r2SCAN run on orthorhombic perovskite calcium iridate finished: enthalpy of formation = -1.85 eV per atom
HSE06 run on PtPd4Ni4(100) surface in I4/mmm, 8.0 Å film finished: magnetization M = 0.63 μB per atom
HISS run on La2Ni3Zn5 in P-4m2, neutral vacant Ni site (5-fold site), 30-atom cell finished: near-Fermi-level density of states (DOS, window half-width ≈ 0.4 eV) = 0.420 states/eV per atom
rVV10 run on WMo4Se10 in Cm, sheet, 1 layer finished: IP = 5.40 eV